gamma-cesium lead iodide [Pnma], -2.4% uniaxial strain along [100] by r²SCAN0 -> theoretical smallest direct gap 4.177 eV
NaLi2AcP2 (sodium lithium actinium phosphide) [P-3m1], -1.5% biaxial strain in the (0001) plane by HISS+SOC -> theoretical smallest direct gap 1.965 eV
Cs2PdSe2 [Immm] by DFT-HSE06 -> theoretical smallest direct gap 2.370 eV
InAl2N3 (indium aluminum nitride) [Imm2], -0.5% biaxial strain in the (010) plane by vdW-DF-cx -> theoretical smallest direct gap 1.785 eV
HfSi5C6 [R3], +3% biaxial strain in the (0001) plane, other dimensions held by WC -> theoretical smallest direct gap 2.055 eV
CsNaPH [P3m1], at 1 GPa by PBEsol+D4 -> theoretical smallest direct gap 1.631 eV
Al3Ga2PAs4 [Imm2], at 2 GPa by HSE12 -> theoretical smallest direct gap 2.311 eV
CaV2O6 (calcium metavanadate) [C2/m] by DFT-HSE06 -> theoretical smallest direct gap 4.526 eV
K2TeCl4 [I4/mmm] by vdW-DF2 -> theoretical smallest direct gap 1.744 eV
Mg2CdZn2Te5 (magnesium cadmium zinc telluride) [R3m] by DD-RSH-CAM+SOC -> theoretical smallest direct gap 2.200 eV
MgZnSi2As4 [Pc] by M06-SX -> theoretical smallest direct gap 2.002 eV
Mg4HgS2Se3 [R3m], +2.4% shear strain between [11-20] and [0001] by optB88-vdW -> theoretical smallest direct gap 0.789 eV
HgGa4Sb4Te [R3m] by DFT-HSE06 -> theoretical smallest direct gap 0.453 eV
BaZnO2 (barium zincate) [P3_121], -3.6% uniaxial strain along [0001] by DD-r²SCANH -> theoretical smallest direct gap 5.194 eV
ordered Sn0.25Si0.75 [Imm2], -0.8% uniaxial strain along [001] by mBEEF -> theoretical smallest direct gap 0.706 eV
KRb2TlCl6 (potassium rubidium thallium chloride) [R-3] by DFT-HSE06 -> theoretical smallest direct gap 3.874 eV, harmonic average of the effective mass of holes over crystal directions 2.435 mₑ, isotropic shear modulus μ (Hill approximation) 4.39 GPa, E_Hill 11.96 GPa, isotropic Poisson ratio (VRH) 0.363, isotropic aggregate V_P 2.567 km/s
AlBF4 [I-42m], on the lattice of GaBF4 by DFT-HSE06 -> theoretical smallest direct gap 5.034 eV
ordered Ba0.75Ca0.25O [Cmmm] by DFT-HSE06 -> theoretical smallest direct gap 3.162 eV
Li4RaSb2 (lithium radium antimonide) [R-3m], -1% biaxial strain in the (0001) plane by revTPSS -> theoretical smallest direct gap 0.959 eV
ordered Sn0.75Ge0.25O2 [P-4m2], +2% biaxial strain in the (110) plane by evGW0@r²SCAN -> theoretical smallest direct gap 3.489 eV
Na3Cd2Cl7 (sodium cadmium chloride) [I4/mmm] by DFT-HSE06 -> theoretical smallest direct gap 4.047 eV
NaNbS3 (sodium niobium sulfide) [R-3] by DFT-r2SCAN -> theoretical smallest direct gap 1.648 eV
ordered Ga0.75Al0.25P [R3m] by SG4 -> theoretical smallest direct gap 1.751 eV
Al3PSb2 [Imm2] by TASK -> theoretical smallest direct gap 1.724 eV